DFT results

crystal & symmetry & theory & result \\
\hline
cubic Ba$_{2}$LaOsO$_{6}$ & Fm$\bar{3}$m, no. 225 & r2SCAN + SOC & magnetocrystalline anisotropy constant 1.58 MJ/m³; E$_{MAE}$ 1.6 meV per magnetic atom \\
tetragonal RhPd$_{6}$Pt & P4/mmm, no. 123 & r2SCAN + SOC & magnetocrystalline anisotropy constant 2.68 MJ/m³; E$_{MAE}$ 2.0 meV per magnetic atom; μ₀H_K 17 T; hardness parameter κ 4.72; upper bound on (BH)_max 30 kJ/m³ \\
Heusler Co$_{2}$HfGa & - & r2SCAN + SOC & magnetocrystalline anisotropy constant -1.09 MJ/m³; E$_{MAE}$ -0.19 meV per magnetic atom \\
orthorhombic Eu$_{2}$Si$_{5}$N$_{8}$ & Pmn2$_{1}$, no. 31 & r2SCAN + SOC & magnetocrystalline anisotropy constant 0.72 MJ/m³; E$_{MAE}$ 0.41 meV per magnetic atom; μ₀H_K 2.0 T; hardness parameter κ 1.06; upper bound on (BH)_max 162 kJ/m³ \\
tetragonal VPd$_{6}$Au & P4/mmm, no. 123 & r2SCAN + SOC & magnetocrystalline anisotropy constant 0.048 MJ/m³; E$_{MAE}$ 0.036 meV per magnetic atom \\
tetragonal MgTi$_{2}$CoIr$_{2}$Ga$_{2}$ & P$\bar{4}$m2, no. 115 & r2SCAN + SOC & magnetocrystalline anisotropy constant -0.26 MJ/m³; E$_{MAE}$ -0.18 meV per magnetic atom \\
rhombohedral Mn$_{2}$Bi$_{3}$ & R$\bar{3}$c, no. 167 & r2SCAN + SOC & magnetocrystalline anisotropy constant -3.18 MJ/m³; E$_{MAE}$ -1.3 meV per magnetic atom \\
monoclinic CrPd$_{8}$Pt$_{2}$ & C2/m, no. 12 & r2SCAN + SOC & magnetocrystalline anisotropy constant 0.11 MJ/m³; E$_{MAE}$ 0.11 meV per magnetic atom \\